{"compound": "isolated Mo adatom on a 1T-HfSe₂ monolayer", "method": "GGA-PBEsol", "remark": "the same calculation in r2SCAN+rVV10 missed its lab check on barriers; the search for paths was incomplete; a saddle lies slightly off the traced path", "minimum activation energy for surface diffusion by hopping [eV]": 1.018}
{"compound": "Ta(CH₃O)₄(NH)* → Ta(CH₃O)₄* + NH* on the N-terminated ε-TaN(101̄1) surface", "method": "rev-vdW-DF2", "remark": "this method puts whole depositions too far uphill", "reaction energy at infinite separation of the adsorbed species [eV]": -0.91}
{"compound": "second transition state in the aqueous cleavage of the Si-O bond of Si(OH)2-O in the ring Si(OH)2O(SiH2O)3 (a cluster model of SiO2) by OH⁻ with N(CH3)4⁺", "system": "3 further explicit waters, etchant at 1 mol/L, its parts already together, associative path; at this point: Si-O breaks", "method": "B3LYP-D4/C-PCM", "d(Si–O) for the bond to the leaving group [Å]": 2.294, "magnitude of the imaginary wavenumber [1/cm]": 201}
{"compound": "bixbyite Sc₂O₃", "system": "interstitial Ti (Tiᵢ) diffusion, path: the lowest for long-range travel, charge +2", "method": "r²SCAN", "remark": "a rival form or path lies close; the supercell may bias an open shell's anisotropy; not checked against measurements", "diffusion barrier at -1.5% volume change under isotropic (hydrostatic) strain [eV]": 2.165, "diffusion barrier at +1.5% volume change under isotropic (hydrostatic) strain [eV]": 2.084, "lowest migration barrier over all orientations under -2% biaxial strain in the (001) plane [eV]": 1.884, "lowest migration barrier over all orientations under +2% biaxial strain in the (001) plane [eV]": 1.599, "migration energy at -1% strain under uniaxial stress along [110], most favorable orientation [eV]": 2.027, "migration energy at +1% strain under uniaxial stress along [110], most favorable orientation [eV]": 1.937}
{"compound": "cubic diamond (C)", "system": "Li substitutional, μ_tot(q = -1) = 2 μB, μ_tot(q = -2) = 1 μB", "method": "DD-r2SCAN", "remark": "such values missed their lab check", "vertical emission energy for radiative capture of an electron by the defect in charge state -1 [eV]": 1.97, "Franck-Condon photoionization energy for electron release from charge -2 [eV]": 2.32, "vertical transition energy for radiative hole capture, initial charge state -2 [eV]": 3.27, "vertical photoionisation energy for hole release from charge state -1 [eV]": 3.62}
{"compound": "wet-etch step in which aqueous F⁻ together with NH₄⁺ breaks the Si-Ge bond of SiH₃-GeH₃ (cluster model for SiGe)", "system": "1 M pre-complexed etchant, +3 explicit H2O, associative route", "method": "B3LYP-D4/C-PCM", "remark": "this method missed its lab check; ωB97M-V's barriers for Ge and SiGe are far above those from measured etch rates", "Gibbs free energy increase at 25 °C between the two points that define the ωB97M-V barrier [kJ/mol]": 93.1}
{"compound": "TiN(111), with a full layer of F in the places of the next N", "system": "recoil ejection of F from the surface, F bonded to 3 Ti atoms of the slab and 0.02 Å lower than the highest atom, initial velocity along the outward normal, 0.93 nm² supercell, T = 0 K", "method": "r2SCAN molecular dynamics", "remark": "not checked against measurements", "estimated outward kinetic energy Ek retained by the fluorine atom after ejection by a recoil of 7.286 eV [eV]": 0.38, "estimated outward kinetic energy Ek retained by the fluorine atom after ejection by a recoil of 9.295 eV [eV]": 2.44}
{"compound": "intermetallic Mo₃Al", "space_group": "Pm3̄n", "system": "Sc substitutional on Al, element-rich limits at μi = μi(pure element) or where a vacancy formation energy reaches zero, other compounds neglected", "method": "r²SCAN", "remark": "not checked against measurements", "dissolution energy of Sc from bulk Sc (Mo-rich) [eV]": 0.83, "dissolution energy of Sc from bulk Sc (Al-rich) [eV]": 1.86}
{"compound": "the reaction SiH3Cl* → SiH3* + Cl* on Si-terminated MnP-type RhSi(011) (axes b < a < c) precovered with 10.1 F per nm²", "system": "1.58 nm² cell", "method": "harmonic transition-state theory on RPBE//rev-vdW-DF2", "remark": "the layer has a lower arrangement that the search missed; the barrier may be too high, as the path starts above the reactants' lowest state; the surface itself rearranges; counts from the reactant's rearranged layer; the top may be too high, as its layer is in a higher form than the reactant's; may include a further rebuilding of the surface; a lower path, on which other bonds change too, may exist; DFT didn't follow the whole path", "log10 of the unblocked reaction probability per gas-surface encounter at 300 °C (no blocking by the layer)": -39.6}
{"compound": "Ca-substituted ZnO in the layered hexagonal phase, kept flat, with Ca at 16.7% cation-site occupancy", "system": "fully relaxed, single Zn₄₀Ca₈O₄₈ SQS", "method": "r2SCAN+rVV10", "remark": "not checked against measurements", "a [Å]": 3.491, "lattice constant c [Å]": 4.522}
{"compound": "Ge–Ge bond breaking in GeH(GeH₃)(OH)–GeH₃ by F⁻ accompanied by NH₄⁺ in aqueous medium, a molecular model of germanium", "system": "direct mechanism with no adduct intermediate, 3 additional explicit waters, preformed etchant complex at 1 mol/L", "method": "ωB97M-V/SMD//B3LYP-D4", "remark": "this method missed its lab check; no saddle was found, so a constrained structure stands in for it", "ΔG‡(TS2) with respect to the separated reactants for Ge–O bond formation at 25 °C [kJ/mol]": 115.7}
{"compound": "dissociative electron attachment to gas-phase NbCl₄(NCO) forming NCO⁻ and NbCl₄", "method": "CCSD(T)//ωB97X-D3(BJ)", "remark": "not checked against measurements; some of this molecule's thresholds have a large triples correction", "thermodynamic threshold energy at 0 K [eV]": -0.36}
{"compound": "clean Pt(111)", "system": "ordered monolayer of the alcohol C8H18O (R-OH → RO* + ½ H2, R = octyl), coverage 4.28 molecules nm⁻², 2 per surface cell", "method": "BEEF-vdW on rev-vdW-DF2 geometries", "remark": "this kind of calculation missed its lab check; such changes were mostly too negative", "WF shift vs. uncoated substrate [eV]": -1.21}
{"compound": "bare, unpassivated (110) GaAs", "system": "Ti atom (in Cl3Ti; bonded to 3 Cl, and to As of the surface) of the adsorbed product of the step TiCl4 → TiCl3* + Cl*, 0.74 nm⁻² coverage", "method": "r2SCAN+rVV10", "remark": "the product may have lower forms", "shortest Ti–Cl bond [Å]": 2.16, "maximum Ti–Cl bond length [Å]": 2.22, "bond length between adsorbate Ti and surface As [Å]": 2.46, "z − z(top heavy atom of the adsorbate-free surface) [Å]": 1.7}
{"compound": "amorphous gallium zinc oxide (2:1 Ga:Zn) with one O replaced by N", "system": "O site originally coordinated by two Ga at 1.83 and 1.84 Å and one Zn at 2.02 Å", "method": "HISS", "remark": "a learned potential made the glass; not checked against measurements, and a related check on crystals missed; one site in one model", "O vacancy filling energy relative to ½N₂ (q = 0 empty, q = -1 filled, EF at the CBM, negative if exothermic) [eV]": -0.58, "O vacancy filling energy relative to ½N₂ (q = +2 empty, q = -1 filled, EF at the CBM, negative if exothermic) [eV]": -2.75}
{"compound": "(0001) face of hexagonal-phase La₂O₃ after hydroxylation, with OH at an areal density of 10.0 nm⁻²", "system": "surface O atom (bonded to H and 2 La, and to Al of the adsorbate; donating an H bond to O; 0.1 Å above the adsorbate-free surface's top heavy atom) beside the adsorbed product of the step O-AlMe2* + H2O → O-AlMe(OH)* + CH4 (earlier: AlMe3 monomer binds at O-H and loses Me as CH4), 0.83 nm⁻² coverage", "method": "HSE06 ΔSCF on r2SCAN+rVV10 geometries", "remark": "its lab check passed, but had no case like this; one of several forms of this termination; the surface is metastable, as it has a lower form; the substrate's O line converged slowly; the product may have lower forms; a little less sure, as it converged slowly", "O 1s chemical shift referenced to the substrate's own O 1s line [eV]": 3.22}
{"compound": "ordered Mg₀.₂₅Zn₀.₇₅Se", "space_group": "P4̄3m", "system": "As substitutional on Zn, ordered phase of the alloy", "method": "r2SCAN with HSE06 band edges", "remark": "a charge may not be stable", "highest stable charge state [e]": 2}
{"compound": "cation-codoped polar orthorhombic ZrO₂ containing Sc (3.12% of cation sites) and V (3.12% of cation sites)", "system": "zero stress, single Zr₃₀ScVO₆₄ SQS, homogeneous polarization switching via the tetragonal phase", "method": "HSE06 on r2SCAN+rVV10 geometries", "remark": "not checked against measurements; probably an upper bound", "polarization reversal barrier [meV per formula unit]": 23.8}
{"compound": "an O vacancy with added N near the interface of amorphous SiO2 on amorphous InGaZnO4 (model 2)", "system": "0.5 Å into the amorphous InGaZnO4 from interface 2", "method": "HSE", "remark": "one site in one model; this method missed its lab check", "isotropic HFCC (14N) of the atom with the largest spin population, charge state +4 [MHz]": 47.3}
{"compound": "a-Al₂O₃ with OH (reconstructed) + 0.9 HF nm⁻²", "system": "recoil ejection of AlF(OH) from the surface, recoil group: whole AlF(OH), direction: outward normal, Al-O bonds to surface: 2, depth of group's Al below highest atom: 2.05 Å, cell: 1.11 nm², temperature: 0 K", "method": "r2SCAN molecular dynamics", "remark": "not checked against measurements; a learned potential made the glass; the threshold for a recoil of one of its atoms alone could be quite different", "minimum recoil kinetic energy needed to escape the surface [eV]": 15.8, "Eth(recoil)/E_removal(frozen atoms)": 1.85}
{"compound": "baddeleyite (ZrO₂)", "system": "complex of a Ti substitutional on Zr and a C substitutional on O, charge +1, spin 1/2, on the O site with 3 Zr at a mean 2.09 Å, about C1 symmetry, nucleus: Zr with 6 O at 2.04 to 2.28 Å and 1 C at 2.39 Å, 2.39 Å from the atom with the most spin", "method": "PBEsol on HSE06 geometries", "remark": "not checked against measurements; this charge is never the stable one; the sign means little, as η is near 1", "⁹¹Zr quadrupole coupling constant CQ [MHz]": -25.3}
{"compound": "Si", "system": "complex of a S substitutional and a S substitutional, charge-state-specific ground-state geometry", "method": "HSE", "remark": "a charge isn't stable at this strain", "ε(+1/0) − E_VBM at +2% (001) biaxial strain, lowest-energy orientation [eV]": 0.820}
{"compound": "α-cristobalite SiO₂ (101) with silanol number αOH = 4.9 nm⁻² (single silanols)", "system": "C atom (in C3H8O2V; bonded to H, O and 2 C) of the adsorbed product of the step O-VO(OiPr)2* → O-VHO(OiPr)* + Me2C=O (earlier: VO(OiPr)3 binds at O-H and loses OiPr as iPrOH), 0.61 nm⁻² coverage", "method": "r2SCAN ΔSCF on r2SCAN+rVV10 geometries", "remark": "its lab check passed, but had no case like this; the product may have lower forms", "C 1s core-level binding energy (CLBE, from the surface's pre-adsorption vacuum level, aligned to one measured peak) [eV]": 292.18}
{"compound": "adsorbed Si₂H₆ → adsorbed SiH₃SiH₂ + adsorbed H on Ni/Si-terminated NiSi(111) bearing 0.6 iPr-dad ligands per nm²", "system": "1.54 nm² cell, iPr-dad: 1,4-diisopropyl-1,4-diazabutadiene", "method": "harmonic transition-state theory on rev-vdW-DF2", "remark": "this method missed its lab check on clean surfaces' barriers", "log10 of the backward rate constant in site⁻¹ s⁻¹ at 300 °C and unit coverages": 1.2, "log10 of the unblocked reaction probability per gas-surface encounter at 300 °C (no blocking by the layer)": -0.2}
{"compound": "VN (vanadium nitride)", "space_group": "P6̄m2", "system": "interstitial Si (Siᵢ) diffusion", "method": "HSE06 on r2SCAN geometries", "remark": "not checked against measurements; a hybrid on so coarse a k-mesh is unreliable in a metal", "activation energy for migration in three dimensions [eV]": 2.24}
{"compound": "bond cleavage in SiHCl₃* forming SiHCl₂* + Cl* on Si-terminated tetragonal MoSi₂(112) after preadsorption of 8.1 Cl atoms nm⁻²", "system": "supercell area of 1.24 nm²", "method": "harmonic transition-state theory on optB88-vdW//rev-vdW-DF2", "remark": "the same calculation in rev-vdW-DF2 missed its lab check on clean surfaces' barriers; the layer has a lower arrangement that the search missed; the surface itself rearranges; the layer rearranges into a higher form than its reference, and a lower one may exist; may include a further rebuilding of the surface", "log10 of the unblocked reaction probability per gas-surface encounter at 300 °C (no blocking by the layer)": -24.1}
{"compound": "reaction Ru(C6H6)(chd)* → Ru(cyclo[CH2CHCHCHCHCH])(C6H6)* + H* on Ru(0001) precovered with 7.5 CO per nm²", "system": "1.59 nm² cell, chd: 1,3-cyclohexadiene", "method": "rev-vdW-DF2", "remark": "this method missed its lab check on clean surfaces' barriers; any barrier to entering the layer is left out", "apparent activation energy relative to the gas-phase reactant [eV]": -1.02}
{"compound": "Nb₄N₃ (niobium nitride)", "space_group": "I4/mmm", "system": "interstitial Cd", "method": "PBEsol on r2SCAN geometries", "remark": "not checked against measurements", "Cd defect formation energy (reference: elemental bulk Cd) [eV]": 6.76}
{"compound": "oxygen vacancy (V_O) in the vicinity of the Al₂SiO₅/GaN(0001) interface", "system": "1.5 Å into the amorphous Al2SiO5 from interface 2, the N face, (000-1), of GaN against Al2SiO5, at a site bonded to 2 Al + 1 Si, Fermi level at the VBM of GaN, against O2 molecules", "method": "HSE", "remark": "one site in one model; the defect moves or rebonds away from this site; its rebonding leaves an atom further out short of a bond; a lower structure may be missing; not checked against measurements", "formation energy (q = +2) [eV]": -0.86}
{"compound": "interstitial O near the interface of SiO2 on 4H-SiC(11-20)", "system": "1.4 Å into the 4H-SiC from interface 1, bonded to 2 Si at charge +2, bonded to 3 Si at charge -2", "method": "HSE", "remark": "one site in one model; includes a wider rearrangement of the stack; its rebonding leaves an atom further out short of a bond; the defect moves or rebonds away from this site; this method missed its lab check", "Hubbard U of the defect level, U_eff, with q = +1 as the middle charge state [eV]": 1.00, "Hubbard U of the defect level, U_eff, with q = 0 as the middle charge state [eV]": 2.80}
{"compound": "bare Rh(111)", "system": "reaction Ta(NMe2)5 → Ta(NMe2)4* + NMe2* (dissociative adsorption), 0.99 nm² cell", "method": "RPBE//r2SCAN+rVV10", "remark": "r2SCAN+rVV10 missed its lab check on barriers; crowded by its periodic images; its electronic state is in doubt; r2SCAN+rVV10's magnetism here may be an artefact", "barrier height referenced to the adsorbed state [eV]": 0.05, "ETS relative to separated reactants [eV]": 2.48, "barrier for the reverse reaction [eV]": 0.05, "overall activation energy, largest rise from any state to a later one [eV]": 2.48}
{"compound": "β-Si3N4", "space_group": "P63/m", "system": "Si on N's site next to Si on N's site, charge -1, spin 1/2, on the N site with 3 Si at a mean 1.73 Å and the N site with 3 Si at a mean 1.73 Å, about C1 symmetry, nucleus: Si with 4 N at 1.70 to 1.77 Å, 2.99 Å from the atom with the most spin", "method": "HSE", "remark": "this charge is never the stable one", "net unpaired spin inside the atomic Voronoi polyhedron [electrons]": 0.019, "Ns↑ − Ns↓ in the atom's PAW sphere [electrons]": 0.005, "atomic p spin population ρp (PAW sphere) [electrons]": 0.007, "d contribution to the site's PAW-sphere spin magnetisation [electrons]": 0.003}